Mn2FeCuN [P4/mmm] was studied in r²SCAN, where its unscreened free-electron (Drude) plasma energy equals 3.26 eV, its unscreened plasma energy (minimum over polarisation directions) equals 3.21 eV, its first (lowest) plasmon energy equals 13.38 eV, its solar-weighted absorptance of an optically thick sample equals 51 %, its visible light transmittance of a 10 nm film equals 30 % and its bandwidth of hyperbolic dispersion equals 0.00 eV.

Li2Mg6Au [P-3m1] was studied in r²SCAN, where its unscreened free-electron (Drude) plasma energy equals 6.41 eV, its unscreened plasma energy (minimum over polarisation directions) equals 6.12 eV, its first (lowest) plasmon energy equals 10.35 eV, its plasmonic FOM (−Re ε/Im ε) at 633 nm equals 1.1, its solar-weighted absorptance of an optically thick sample equals 24 % and its visible light transmittance of a 10 nm film equals 21 %.

Within r²SCAN, GeLaRh$_{2}$Si [I4mm] is found to have an unscreened free-electron (Drude) plasma energy of 4.03 eV, an unscreened plasma energy (minimum over polarisation directions) of 3.31 eV, a first (lowest) plasmon energy of 14.36 eV, a solar-weighted absorptance of an optically thick sample of 47 %, a visible light transmittance of a 10 nm film of 33 % and a bandwidth of hyperbolic dispersion of 0.00 eV.

CrMo$_{4}$W$_{4}$ [Fmmm] was studied in r²SCAN, where its unscreened free-electron (Drude) plasma energy equals 7.34 eV, its unscreened plasma energy (minimum over polarisation directions) equals 6.95 eV, its first (lowest) plasmon energy equals 10.90 eV, its solar-weighted absorptance of an optically thick sample equals 36 %, its visible light transmittance of a 10 nm film equals 15 % and its bandwidth of hyperbolic dispersion equals 0.00 eV.

Within r²SCAN, C$_{2}$RhZr$_{4}$ [Cmcm] is found to have an unscreened free-electron (Drude) plasma energy of 2.76 eV, an unscreened plasma energy (minimum over polarisation directions) of 1.94 eV, a first (lowest) plasmon energy of 18.30 eV, a solar-weighted absorptance of an optically thick sample of 46 %, a visible light transmittance of a 10 nm film of 32 % and a bandwidth of hyperbolic dispersion of 0.00 eV.

W2RhIr [Pmmm] was studied in r²SCAN, where its unscreened free-electron (Drude) plasma energy equals 6.95 eV, its unscreened plasma energy (minimum over polarisation directions) equals 6.65 eV, its first (lowest) plasmon energy equals 14.28 eV, its solar-weighted absorptance of an optically thick sample equals 37 %, its visible light transmittance of a 10 nm film equals 11 % and its bandwidth of hyperbolic dispersion equals 0.00 eV.

Within r²SCAN, AsAu$_{3}$Ca$_{2}$ [Fmmm] is found to have an unscreened free-electron (Drude) plasma energy of 3.46 eV, an unscreened plasma energy (minimum over polarisation directions) of 1.32 eV, a first (lowest) plasmon energy of 11.88 eV, a plasmonic FOM (−Re ε/Im ε) at 633 nm of 0.07, a solar-weighted absorptance of an optically thick sample of 47 % and a visible light transmittance of a 10 nm film of 32 %.

Mo$_{3}$Nb$_{3}$Ta$_{2}$ [Immm] was studied in r²SCAN, where its unscreened free-electron (Drude) plasma energy equals 6.77 eV, its unscreened plasma energy (minimum over polarisation directions) equals 5.72 eV, its first (lowest) plasmon energy equals 14.18 eV, its plasmonic FOM (−Re ε/Im ε) at 633 nm equals 0.17, its solar-weighted absorptance of an optically thick sample equals 33 % and its visible light transmittance of a 10 nm film equals 18 %.

GePTe$_{2}$Y$_{4}$ [P2/m] was studied in r2SCAN+rVV10, where its unscreened free-electron (Drude) plasma energy equals 3.41 eV, its unscreened plasma energy (minimum over polarisation directions) equals 2.91 eV, its first (lowest) plasmon energy equals 0.97 eV, its transparency bandwidth above the plasmon resonance equals 0.00 eV, its solar-weighted absorptance of an optically thick sample equals 64 % and its visible light transmittance of a 10 nm film equals 45 %.

CNiPdY$_{2}$ [P4/mmm] was studied in r²SCAN, where its unscreened free-electron (Drude) plasma energy equals 3.93 eV, its unscreened plasma energy (minimum over polarisation directions) equals 3.32 eV, its first (lowest) plasmon energy equals 10.01 eV, its plasmonic FOM (−Re ε/Im ε) at 633 nm equals 0.04, its solar-weighted absorptance of an optically thick sample equals 48 % and its visible light transmittance of a 10 nm film equals 33 %.

Within r²SCAN, AlTa3N4 [Pm-3m] is found to have an unscreened free-electron (Drude) plasma energy of 8.96 eV, a first (lowest) plasmon energy of 16.00 eV, a plasmonic FOM (−Re ε/Im ε) at 633 nm of 5.1, a solar-weighted absorptance of an optically thick sample of 10 %, a visible light transmittance of a 10 nm film of 37 % and an average interband contribution to Im(ε) in the 800–2500 nm range of 36.

Sc2HfAl9 [P4/mmm] was studied in r²SCAN, where its unscreened free-electron (Drude) plasma energy equals 5.56 eV, its unscreened plasma energy (minimum over polarisation directions) equals 5.50 eV, its first (lowest) plasmon energy equals 15.92 eV, its solar-weighted absorptance of an optically thick sample equals 40 %, its visible light transmittance of a 10 nm film equals 15 % and its bandwidth of hyperbolic dispersion equals 0.00 eV.

Within r²SCAN, InMgSn$_{4}$ [P2$_{1}$/c] is found to have an unscreened free-electron (Drude) plasma energy of 6.57 eV, an unscreened plasma energy (minimum over polarisation directions) of 5.83 eV, a first (lowest) plasmon energy of 12.78 eV, a plasmonic FOM (−Re ε/Im ε) at 633 nm of 1.4, a solar-weighted absorptance of an optically thick sample of 16 % and a visible light transmittance of a 10 nm film of 13 %.

La3RhPt2In3 [P-62m] was studied in r²SCAN, where its unscreened free-electron (Drude) plasma energy equals 3.50 eV, its unscreened plasma energy (minimum over polarisation directions) equals 3.28 eV, its first (lowest) plasmon energy equals 12.63 eV, its plasmonic FOM (−Re ε/Im ε) at 633 nm equals 0.07, its solar-weighted absorptance of an optically thick sample equals 45 % and its visible light transmittance of a 10 nm film equals 32 %.

RuPt4 [R-3m] was studied in r²SCAN, where its unscreened free-electron (Drude) plasma energy equals 7.05 eV, its unscreened plasma energy (minimum over polarisation directions) equals 5.58 eV, its plasmonic FOM (−Re ε/Im ε) at 633 nm equals 1.1, its solar-weighted absorptance of an optically thick sample equals 18 %, its visible light transmittance of a 10 nm film equals 14 % and its bandwidth of hyperbolic dispersion equals 0.00 eV.

C$_{3}$Mn$_{2}$Y$_{2}$ [C2/m] was studied in r²SCAN, where its unscreened free-electron (Drude) plasma energy equals 2.88 eV, its unscreened plasma energy (minimum over polarisation directions) equals 1.70 eV, its first (lowest) plasmon energy equals 17.23 eV, its solar-weighted absorptance of an optically thick sample equals 51 %, its visible light transmittance of a 10 nm film equals 31 % and its bandwidth of hyperbolic dispersion equals 0.00 eV.

Sb$_{2}$SeSnY$_{4}$ [P2/m] was studied in r2SCAN+rVV10, where its unscreened free-electron (Drude) plasma energy equals 2.08 eV, its unscreened plasma energy (minimum over polarisation directions) equals 1.87 eV, its first (lowest) plasmon energy equals 15.20 eV, its solar-weighted absorptance of an optically thick sample equals 60 %, its visible light transmittance of a 10 nm film equals 38 % and its bandwidth of hyperbolic dispersion equals 0.00 eV.

Within r²SCAN, LaCuAu11 [C2/m] is found to have an unscreened free-electron (Drude) plasma energy of 4.56 eV, an unscreened plasma energy (minimum over polarisation directions) of 3.91 eV, a plasmonic FOM (−Re ε/Im ε) at 633 nm of 0.72, a solar-weighted absorptance of an optically thick sample of 32 %, a visible light transmittance of a 10 nm film of 33 % and a bandwidth of hyperbolic dispersion of 0.00 eV.

Al$_{2}$CaCu$_{3}$ [Cmcm] was studied in r²SCAN, where its unscreened free-electron (Drude) plasma energy equals 4.23 eV, its unscreened plasma energy (minimum over polarisation directions) equals 4.03 eV, its first (lowest) plasmon energy equals 12.77 eV, its plasmonic FOM (−Re ε/Im ε) at 633 nm equals 0.46, its solar-weighted absorptance of an optically thick sample equals 36 % and its visible light transmittance of a 10 nm film equals 28 %.

S$_{2}$Sb$_{3}$Te$_{2}$ [C2/m] was studied in r2SCAN+rVV10, where its unscreened free-electron (Drude) plasma energy equals 3.87 eV, its unscreened plasma energy (minimum over polarisation directions) equals 1.50 eV, its solar-weighted absorptance of an optically thick sample equals 40 %, its visible light transmittance of a 10 nm film equals 22 % and its average interband contribution to Im(ε) in the 800–2500 nm range equals 28.

La12YAl3 [P4/mmm] was studied in r²SCAN, where its unscreened free-electron (Drude) plasma energy equals 2.89 eV, its unscreened plasma energy (minimum over polarisation directions) equals 2.62 eV, its first (lowest) plasmon energy equals 9.94 eV, its plasmonic FOM (−Re ε/Im ε) at 633 nm equals 0.57, its solar-weighted absorptance of an optically thick sample equals 31 % and its visible light transmittance of a 10 nm film equals 19 %.

Within r²SCAN, YbHgF4 [P4/mmm] is found to have an unscreened free-electron (Drude) plasma energy of 1.93 eV, an unscreened plasma energy (minimum over polarisation directions) of 1.16 eV, a first (lowest) plasmon energy of 1.47 eV, a transparency bandwidth above the plasmon resonance of 3.08 eV, a solar-weighted absorptance of an optically thick sample of 79 % and a visible light transmittance of a 10 nm film of 94 %.

Within r²SCAN, HfNi$_{2}$Zn$_{3}$ [P6/mmm] is found to have an unscreened free-electron (Drude) plasma energy of 4.77 eV, an unscreened plasma energy (minimum over polarisation directions) of 4.05 eV, a first (lowest) plasmon energy of 13.34 eV, a plasmonic FOM (−Re ε/Im ε) at 633 nm of 0.17, a solar-weighted absorptance of an optically thick sample of 39 % and a visible light transmittance of a 10 nm film of 29 %.

Within r²SCAN, Ag$_{7}$Pd$_{5}$ [C2/m] is found to have an unscreened free-electron (Drude) plasma energy of 5.86 eV, an unscreened plasma energy (minimum over polarisation directions) of 5.51 eV, a plasmonic FOM (−Re ε/Im ε) at 633 nm of 0.40, a solar-weighted absorptance of an optically thick sample of 35 %, a visible light transmittance of a 10 nm film of 30 % and a bandwidth of hyperbolic dispersion of 0.00 eV.